Computed values

* tetragonal LiBeAs [P4/nmm, No. 129]: DFT (r2SCAN) highest phonon frequency 571 cm-1, highest longitudinal phonon frequency at gamma 571 cm-1, mean phonon frequency 278 cm-1, Debye temperature of the mean phonon frequency 534 K, widest phonon gap 0 cm-1, zero point energy 51.8 meV/atom
* monoclinic Ba$_{3}$Ge$_{2}$N$_{2}$ [P2$_{1}$/m, No. 11]: r2SCAN+rVV10 highest phonon frequency 631 cm-1, mean phonon frequency 187 cm-1, Debye temperature of the mean phonon frequency 358 K, widest phonon gap 139 cm-1, zero point energy 34.8 meV/atom, isochoric specific heat at 298 K 0.271 J/(g K)
* Ce2O3 [P-3m1]: r2SCAN+U highest phonon frequency 539 cm-1, highest longitudinal phonon frequency at gamma 539 cm-1, mean phonon frequency 253 cm-1, Debye temperature of the mean phonon frequency 485 K, widest phonon gap 0 cm-1, zero point energy 47.0 meV/atom
* orthorhombic AgCrHfS$_{4}$ [Imma, No. 74]: DFT (r2SCAN) highest phonon frequency 381 cm-1, mean phonon frequency 208 cm-1, Debye temperature of the mean phonon frequency 399 K, widest phonon gap 0 cm-1, zero point energy 38.7 meV/atom, isochoric specific heat at 298 K 0.339 J/(g K)
* monoclinic SrHfF$_{6}$ [P2$_{1}$/c, No. 14]: DFT (r2SCAN) highest phonon frequency 618 cm-1, mean phonon frequency 255 cm-1, Debye temperature of the mean phonon frequency 488 K, widest phonon gap 14 cm-1, zero point energy 47.3 meV/atom, isochoric specific heat at 298 K 0.449 J/(g K)
* hexagonal SrIn$_{3}$ [P6$_{3}$/mmc, No. 194]: DFT (r2SCAN) highest phonon frequency 142 cm-1, mean phonon frequency 82 cm-1, Debye temperature of the mean phonon frequency 158 K, widest phonon gap 0 cm-1, zero point energy 15.3 meV/atom, isochoric specific heat at 298 K 0.228 J/(g K)
* tetragonal Ag$_{2}$BeSnS$_{4}$ [I-42m, No. 121]: DFT (r2SCAN) highest phonon frequency 557 cm-1, highest longitudinal phonon frequency at gamma 557 cm-1, mean phonon frequency 217 cm-1, Debye temperature of the mean phonon frequency 416 K, widest phonon gap 93 cm-1, zero point energy 40.3 meV/atom
* γ′-Cu$_{3}$Al: DFT (r2SCAN) highest phonon frequency 317 cm-1, mean phonon frequency 191 cm-1, Debye temperature of the mean phonon frequency 367 K, widest phonon gap 66 cm-1, zero point energy 35.6 meV/atom, isochoric specific heat at 298 K 0.424 J/(g K)
* orthorhombic BaLaAgTe$_{2}$Se [Cmcm, No. 63]: r2SCAN+rVV10 highest phonon frequency 179 cm-1, highest longitudinal phonon frequency at gamma 179 cm-1, mean phonon frequency 97 cm-1, Debye temperature of the mean phonon frequency 187 K, widest phonon gap 0 cm-1, zero point energy 18.1 meV/atom
* gamma-aluminum trihydride: DFT (r2SCAN) highest phonon frequency 2148 cm-1, highest longitudinal phonon frequency at gamma 2148 cm-1, mean phonon frequency 921 cm-1, Debye temperature of the mean phonon frequency 1766 K, widest phonon gap 153 cm-1, zero point energy 171.2 meV/atom
* Na2ZnBr4 [Pnma]: r2SCAN+rVV10 highest phonon frequency 249 cm-1, highest longitudinal phonon frequency at gamma 249 cm-1, mean phonon frequency 119 cm-1, Debye temperature of the mean phonon frequency 228 K, widest phonon gap 23 cm-1, zero point energy 22.1 meV/atom
* half-Heusler LiMgBi [F-43m, No. 216]: r2SCAN+rVV10 highest phonon frequency 339 cm-1, highest longitudinal phonon frequency at gamma 279 cm-1, mean phonon frequency 179 cm-1, Debye temperature of the mean phonon frequency 343 K, widest phonon gap 91 cm-1, zero point energy 33.3 meV/atom
* orthorhombic La$_{3}$CuO$_{2}$S$_{3}$ [Pnma, No. 62]: DFT (r2SCAN) highest phonon frequency 498 cm-1, highest longitudinal phonon frequency at gamma 498 cm-1, mean phonon frequency 209 cm-1, Debye temperature of the mean phonon frequency 401 K, widest phonon gap 0 cm-1, zero point energy 38.8 meV/atom
* monoclinic CoCr$_{2}$Se$_{3}$S [Cm, No. 8]: DFT (r2SCAN) highest phonon frequency 345 cm-1, highest longitudinal phonon frequency at gamma 341 cm-1, mean phonon frequency 189 cm-1, Debye temperature of the mean phonon frequency 363 K, widest phonon gap 22 cm-1, zero point energy 35.1 meV/atom
* hexagonal Ca$_{2}$NI [P6$_{3}$/mmc, No. 194]: DFT (r2SCAN) highest phonon frequency 470 cm-1, mean phonon frequency 201 cm-1, Debye temperature of the mean phonon frequency 385 K, widest phonon gap 0 cm-1, zero point energy 37.4 meV/atom, isochoric specific heat at 298 K 0.411 J/(g K)
* orthorhombic Ba$_{2}$La$_{2}$O$_{5}$ [Pnma, No. 62]: DFT (r2SCAN) highest phonon frequency 570 cm-1, mean phonon frequency 211 cm-1, Debye temperature of the mean phonon frequency 404 K, widest phonon gap 67 cm-1, zero point energy 39.2 meV/atom, isochoric specific heat at 298 K 0.318 J/(g K)